Simulation summary

[r2SCAN+rVV10] substrate-free Hf0.5Zr0.5O2 film with a thickness of 6 cation layers, cut parallel to the (001) plane of the polar Pca21 crystal, polar axis c, Hf and Zr in alternate planes, 1×2 cell, with 2 × (OH⁻ added on the positive face and H⁺ added on the negative face), doped with 1 N for O and 1 F for O per 53 Å² cell, dopants in the middle layers (remark: not checked against measurements; sensitive to the arrangement of H; the k-mesh can miss a band edge): ionisation energy (polarization's positive face) = 6.22 eV, ionisation energy (polarization's negative face) = 5.51 eV, electron affinity (polarization's positive face) = 2.66 eV, electron affinity (polarization's negative face) = 1.95 eV, calculated band gap (counting any surface states) = 3.6 eV
[one-shot HSE06 on r2SCAN+rVV10 orbitals and geometries] free-standing (211) slab of antipolar orthorhombic (Pbca) HfO2 with 5 cation layers, indexing cell 10.0 Å × 5.2 Å × 5.0 Å, HF uptake of 3 per 89 Å² per side (remark: not checked against measurements; sensitive to the arrangement of H; the k-mesh can miss a band edge): ionisation energy (mean of both faces) = 8.71 eV, electron affinity (mean of both faces) = 2.65 eV, calculated band gap (counting any surface states) = 6.1 eV